Calculated properties

| compound | system | functional | remark | net growth per cycle of cobalt at a deposition temperature of 100 °C [atoms/nm²] | net growth per cycle of silicon at a deposition temperature of 100 °C [atoms/nm²] | net growth per cycle of cobalt at a deposition temperature of 200 °C [atoms/nm²] | net growth per cycle of silicon at a deposition temperature of 200 °C [atoms/nm²] | net growth per cycle of cobalt at a deposition temperature of 300 °C [atoms/nm²] | net growth per cycle of silicon at a deposition temperature of 300 °C [atoms/nm²] |
|---|---|---|---|---|---|---|---|---|---|
| CoSi2 thermal ALD with alternating CoCl2 and SiH4 pulses, CoCl2 first, on CoSi2(110) with mixed Co–Si termination | doses: 10 Pa for 2 s then 100 Pa for 10 s, with 5 s purges | a mean-field microkinetic model on RPBE//rev-vdW-DF2 (worse than guessing on published processes) | this model missed its lab check; growth may be false or begin too cold, as the functionals may put it too far downhill; growth from the precursor alone may be false; self-limited growth; the amount may depend on the film's assumed reach | 18 | 35 | 18 | 35 | 21 | 42 |